DFT results

Crystal  Space group  Functional  Reflectance at 589 nm [%]  Refractive index at 589 nm  Extinction coefficient at 589 nm  Refractive index at 193 nm  Extinction coefficient at 193 nm
Mo<sub>3</sub>Si<sub>4</sub>Ge<sub>2</sub>  C2  GGA-PBEsol  51.03  4.640  2.468  2.115  3.523
Cd<sub>3</sub>HgO<sub>4</sub>  Pmmm  rev-vdW-DF2  26.11  2.815  0.828  1.584  1.294